{"formula": "C", "sg": "No. 227", "xc": "DFT-r2SCAN", "d(C–C) for the 4 nearest C neighbours [Å]": 1.54, "C–C stretching force constant for the 4 nearest C neighbors [eV/Å²]": 13.8}